Calculated properties

O<sub>4</sub>PSc [I-4, #82], under biaxial strain of +1.6% in the (001) plane / GGA-PBE / lattice parameter a: 5.813 angstrom / cell parameter along the c axis: 7.885 angstrom / D<sub>calc</sub>: 1.744 g/cm^3 / average nearest-neighbour interatomic distance: 1.616 angstrom / minimum first-shell distance around O: 1.547 angstrom / longest O bond length in the first coordination shell: 1.547 angstrom [experimental value: unstrained O4PSc (tetragonal, I41/amd): density 3.7 g/cm³]
AsMnRu [P-62m, #189], under biaxial strain of +1.5% in the (0001) plane / LAK / N(E) within ~0.2 eV of E<sub>F</sub>: 0.404 states/eV per atom / spin polarisation of the electronic states near the Fermi level: 29.28 % / largest on-site spin moment: 4.031 μB / strain energy per atom: 3.469 meV/atom / mean in-plane stress (negative in compression): 0.700 GPa
ordered Si<sub>0.125</sub>Ge<sub>0.875</sub> [Pmm2, #25], shear strain of +1.5% between the [100] and [010] directions / GFN1-xTB (tight binding) / strain energy per atom: 0.467 meV/atom / tangential stress: 0.414 GPa
ordered Sn<sub>0.5</sub>Si<sub>0.5</sub>O<sub>2</sub> [I4<sub>1</sub>md, #109], under biaxial strain of +2.4% in the (001) plane / r²SCAN / computed bandgap energy: 3.1 eV
beta-BaCu<sub>2</sub>S<sub>2</sub> / PBE0 / computed bandgap energy: 2.1 eV [experimental value: BaCu2S2 (phase not stated): band gap 2.3 eV]
S<sub>4</sub>Se<sub>2</sub>Sn<sub>3</sub>, nanosheet, +1.5% in-plane uniaxial strain perpendicular to the shortest lattice vector / HSE06@PBE / computed E<sub>g</sub> (direct): 1.740 eV
spinel Cr<sub>2</sub>FeO<sub>4</sub>, under biaxial strain of +2% in the (001) plane, other dimensions fixed / MACE-MPA-0 (machine-learned potential) / strain energy per atom: 10.82 meV/atom / mean in-plane stress (negative in compression): 7.500 GPa
zinc blende Si<sub>0.5</sub>Ge<sub>0.5</sub>, +1% [111] uniaxial strain / LDA / directional harmonic mean hole mass ⟨1/m<sub>h</sub>*⟩⁻¹: 0.133 m_e / strain energy per atom: 1.113 meV/atom / applied uniaxial stress (σ > 0 for tension): 1.731 GPa